Task: estimate the r2SCAN+rVV10 result for F6 Hg1 Mo1 (P63/mmc, #194) (remark: doubtful: it includes the strain energy of another functional's geometry).
Answer: energy relative to the R-3 structure 1.94 meV/atom

Task: estimate the DFT (PBEsol) result for MgAgCl3 (P21/m).
Answer: energy relative to the R-3 structure 5.19 meV/atom

Q: What does RPA@r2SCAN give for Ag1 F6 Pt1 (R-3, #148) (started as P-1)?
A: The energy relative to the R-3 structure is 0.05 meV/atom.